Calculated properties

With r2SCAN, we obtain for BaPdAgAu (space group No. 160) a field gradient Vzz (Au) of 34.3 ×10²¹ V/m² and a field gradient's asymmetry (Au) of 0.00.

Calculations on holes in the valence band of hexagonal Al₄SiC₄ with r²SCAN+SOC yield a highest power factor over relaxation time (300 K) of 14 ×10¹⁰ W/(m K² s), a highest power factor over relaxation time (600 K) of 28 ×10¹⁰ W/(m K² s) and a highest power factor over relaxation time (900 K) of 41 ×10¹⁰ W/(m K² s).